When orthorhombic Zn3Au5 (Immm, no. 71) is calculated with r2SCAN, the number of electrons in occupied 5d states per Au atom is 9.8, the normalized first moment of the occupied Au 5d projected density of states about EF is -4.92 eV, the number of electrons in occupied 3d states per Zn atom is 10 and the normalized first moment of the occupied Zn 3d projected density of states about EF is -7.87 eV.
We ran r2SCAN on hexagonal GaZnBa (P-6m2, no. 187) and found that its number of electrons in occupied 4p states per Ga atom is 3.3 and its normalized first moment of the occupied Ga 4p projected density of states about EF is -1.39 eV.
When triclinic AlInSe2 (P-1, no. 2) is calculated with r²SCAN+rVV10, the number of electrons in occupied 5s states per In atom is 1.7, the occupied In 5s band center relative to the valence band maximum is -3.37 eV, the number of electrons in occupied 5p states per In atom is 1.1, the number of electrons in occupied 3p states per Al atom is 1.7, the number of electrons in occupied 4p states per Se atom is 4.6 and the occupied Se 4p band center relative to the valence band maximum is -3.04 eV.
We ran r2SCAN on tetragonal In3CuPt4Ba2 (P-4m2, no. 115) and found that its number of electrons in occupied 5p states per Ba atom is 5.9, its normalized first moment of the occupied Ba 5p projected density of states about EF is -13.48 eV, its number of electrons in occupied 5d states per Pt atom is 9.2, its normalized first moment of the occupied Pt 5d projected density of states about EF is -2.93 eV, its number of electrons in occupied 3d states per Cu atom is 9.8 and its normalized first moment of the occupied Cu 3d projected density of states about EF is -2.15 eV.